Simulation summary

Crystal & Space group & Functional & Result \\
\hline
BiAg2SrSb & #129 & r2SCAN+rVV10 & density of states at the Fermi energy 0.24 per eV per atom \\
C11H9F2N3O2 & P21 & r2SCAN+rVV10 & E_form -0.27 eV per atom \\
Cr2Ba3O6 & #167 & r2SCAN+U & EFG Vzz (Ba) 15.1 ×10²¹ V/m²; quadrupole asymmetry parameter for barium 0.71; absolute value of eQV_zz/h at the barium nucleus 86.3 MHz; highest Ba NQR frequency 46.7 MHz; EFG Vzz (O) -3.97 ×10²¹ V/m²; quadrupole asymmetry parameter for oxygen 0.59 \\
sodium niobate (phase Q) & - & r²SCAN & electron m* (∥ a) 0.40 m0; electron effective mass along [001] 0.79 m0; effective electron mass in the b direction 0.93 m0 \\
Li4Y3NpSe8 & R-3m & r²SCAN & electron density-of-states effective mass 0.96 m0; effective density of states at the conduction band edge at 300 K 2.4e+19 cm^-3; energy distance to the next-lowest conduction band with the same spin orientation 0.00 eV; effective mass of holes 2.9 m0; valence band DOS mass 7.7 m0; effective valence band density of states (300 K) 5.4e+20 cm^-3 \\
Ca2OClF & C2/m & r2SCAN with spin–orbit coupling & r2SCAN+SOC band gap 4.49 eV \\
NiY2Sb2 & #194 & r²SCAN & reflectance trough wavelength 740 nm; reflectance at the local minimum of the reflection spectrum 37 % \\
Y2SiSe & C2/c & r²SCAN & average Bader volume per Y atom 16.1 Å³; average Bader volume per Si atom 34.6 Å³; average Bader volume per Se atom 32.5 Å³ \\
FeCrMo & #166 & r²SCAN & Mo 4d contribution to N(EF) in states per eV per Mo atom 1.24; Cr 3d contribution to N(EF) in states per eV per Cr atom 1.05; Fe 3d contribution to N(EF) in states per eV per Fe atom 0.97 \\
Cr2VSi & #40 & r²SCAN & Bader partial charge averaged over V sites 0.74 e; Bader partial charge averaged over Cr sites 0.18 e; Bader partial charge averaged over Si sites -1.11 e \\
cubic nickel diphosphide & - & r²SCAN & Ni 3d contribution to N(EF) in states per eV per Ni atom 0.071; P 3p contribution to N(EF) in states per eV per P atom 0.040 \\
InZnRh2 & #123 & r²SCAN & imaginary part of the interband dielectric function at 3 eV 10; imaginary part of the interband dielectric function at 5 eV 5.0 \\